transition state 1 in the aqueous-phase Ta–O scission of the Ta2O5 model cluster TaO(OH)2-OTaO(OH)2 by H3PO4 (6 further explicit waters, etchant at 1 mol/L, a path on which the metal first binds the new group; at this point: Ta-O forms) was studied in ωB97M-V/SMD//B3LYP-D4, where its Wiberg index of the scissile Ta–O bond to the leaving group equals 0.92, its intrinsic atomic orbital (IAO) charge on the Ta center equals 2.01 e, its intrinsic atomic orbital (IAO) charge of the departing oxygen equals -0.79 e and its Wiberg index of the developing Ta···O bond equals 0.11.